DFT results

* In₅AlSb₆ in Pmm2, No. 25: PET-OMAD-S (machine-learned potential) (remark: without LO-TO splitting) highest zone-center phonon 293 cm⁻¹
* CsZnBiF₆ in P312, No. 149: evGW0@PBEsol calculated band gap 7.8 eV
* CuO in P4₂/mmc, No. 131: DFT-r2SCAN lowest optical phonon at the zone centre (negative if imaginary) 177.2 cm⁻¹
* Cu₂InAlSeS₃ in P1, No. 1: HISS volume 21 Å³ per atom
* Ti₂RhPtIn₂ in P6̄m2, No. 187: DFT-HSE06 volume 17 Å³ per atom
* Ni4SnSiO8 in F-43m, at 8 GPa: SevenNet-l3i5 (machine-learned potential) volume 10 Å³ per atom
* ZnTa2O6 in Imm2: GAM (remark: without LO-TO splitting) highest zone-center phonon 880 cm⁻¹
* PbZn₃Se₃Te in R3m, No. 160: DFT-HSE06 volume 28 Å³ per atom
* BaMgPd2In2 in P-3m1: DFT-PBEsol bulk modulus 59 GPa
* Pb₂LaNbO₆ in I4/m, No. 87: DFT-r2SCAN calculated band gap 2.0 eV
* SrEuPt₂Ge₆ in Amm2, No. 38: PET-OMat-S (machine-learned potential) bulk modulus 81 GPa
* SrNi₃ in R3̄m, No. 166: DFT-HSE06 calculated band gap 0.0 eV